DFT results

With transition-state theory on r²SCAN+rVV10 (no better than guessing on published processes), we obtain for the initial uptake of tricarbonyl(trimethylenemethane)ruthenium after the inhibitor aniline (100 Pa; a layer with a one-molecule gap in each cell wherever it stays) on bare Ru(0001) versus 4H-SiC(0001), with one OH on each top Si atom (under 10 Pa of precursor) (remark: this method missed its lab check on sticking probabilities; first steps on ideal surfaces, not a film's selectivity; this approach missed its lab check on selectivity; uptake on Ru(0001) may be too high; uptake on hydroxylated SiC may be too high) a decimal log of the ratio of uptake rates on Ru(0001) and on OH-terminated SiC at 150 °C of 21.2, a decimal log of the ratio of uptake rates on Ru(0001) and on OH-terminated SiC at 250 °C of 17.8 and a decimal log of the ratio of uptake rates on Ru(0001) and on OH-terminated SiC at 350 °C of 15.6.